DFT results

With r2SCAN+U, we obtain for TlMn(BO3)2 (P-1) a nearest-neighbour B–O distance of 1.37 Å, a nearest-neighbour Mn–O distance of 1.94 Å and a nearest-neighbour Tl–O distance of 2.16 Å.

Calculations on Y2Pd4CuGa3 (P-4m2) with r2SCAN yield a nearest-neighbour Pd–Ga distance of 2.47 Å, a nearest-neighbour Pd–Cu distance of 2.56 Å and a nearest-neighbour Y–Pd distance of 3.04 Å.